[HSE06] AlLi3O5Si (Cm): calculated band gap = 7.53 eV
[PBE0] CsCuF3 (Pbcn): electronic band gap at the PBE0 level = 5.66 eV
[r2SCAN] CCo17Y2 (C2/m): density = 8.09 g/cm^3, energy relative to the most stable decomposition products = 48 meV atom⁻¹, energy of cohesion = 4.85 eV atom⁻¹, electronic DOS g(E_F) = 0.78 per eV per atom
[PBE] O3SnTi (Pnma): formation energy = -2.23 eV atom⁻¹